RuPd8 (space group I4/mmm)
functional: PET-OMat-S (machine-learned potential)
C44: 75.97 GPa
Γ-point frequency of the computational cell's topmost phonon branch: 190.6 cm⁻¹
Poisson's ratio νH in the Hill approximation: 0.340
polycrystalline longitudinal sound velocity: 4.379 km/s
polycrystalline transverse sound velocity: 2.157 km/s
Debye temperature (elastic): 291.4 K

AuAg2SiSe4 (space group I-42m), (100) surface, 14.4 Å film
functional: HSE06
computed Eg: 0.00 eV

Ta4Ru (space group I4/m)
functional: OFR2
remark: doubtful: it includes the strain energy of another functional's geometry
ΔEf: -0.22 eV atom⁻¹

BeGeAs2 (space group I-42d), (110) surface, 7.6 Å film
functional: HSE06
average nearest-neighbor distance ⟨dNN⟩: 2.270 angstrom
distance between the top and bottom atomic planes of the slab: 6.175 angstrom
shortest interatomic contact: 2.195 angstrom

CdSnZn2Te4 (space group I-4), (100) face, d_slab = 9.8 Å
functional: HISS+SOC
computed Eg: 1.43 eV

InGa2Al3Sb6 (space group Pm), Tl_Ga center (site 1 of 2), 1 out of 8
functional: r2SCAN
substitution energy: 0.75 eV

CeNiBi (space group F-43m)
functional: r2SCAN
magnetic moment: 0.30 μB/atom

ScPd5Ag2 (space group I4/mmm), (100) surface, 8.0 Å film
functional: WC
remark: doubtful: it includes the strain energy of another functional's geometry
surface energy γ: 1.72 J m⁻²

HfZrTi2Al3 (space group Amm2)
functional: r2SCAN
density of states within about 0.4 eV of the Fermi energy: 0.582 states/eV per atom
ΔH_mix relative to Hf2Ti2Al3 (P6/mmm) and Zr2Ti2Al3 (P6/mmm): 1.042 meV/atom

La2PdCu3Ge4 (space group P-4m2), neutral V_Ge center (site 2 of 3), 30-atom cell, μi = μi(pure element)
functional: PBEsol
defect formation energy: 1.48 eV

NaLiS2 (space group I-4m2)
functional: vdW-DF3-opt1
electron effective mass m*: 0.56 m_0

TeS2 (space group C2), 2D form, 2-layer-thick film
functional: PET-OMat-S+D3(BJ) (machine-learned potential)
energy of cleavage: 0.40 J m⁻²

Y5Au2Sb (space group I4/mcm), Ag substituting for Au, 1 in 8
functional: PBEsol
density of states within about 0.4 eV of the Fermi energy: 0.913 states/eV per atom

ordered CdS0.875Se0.125 (space group Pmm2), Mn_Cd center (site 2 of 6), 1 out of 16
functional: HSE06
computed widest DOS gap near the Fermi level EF: 1.906 eV
computed highest occupied to lowest unoccupied eigenvalue gap: 1.906 eV
net magnetic moment of the simulation cell (spin only): 5 Bohr magnetons
maximum spin magnetic moment on a single atom: 4.493 Bohr magnetons

La5B2N4O2 (space group P-1), F substituting for O, 1 in 4
functional: HSE06
substitution energy: 0.54 eV

Sn3Se4 (space group C2/m)
functional: optB88-vdW
computed Eg: 0.00 eV